compound & symmetry & method & lowest optical phonon at the zone centre (negative if imaginary) [cm⁻¹] \\
\hline
Zr$_2$ZnIn & Pmmm, #47 & PET-OMAD-S (machine-learned potential) & 106.5 \\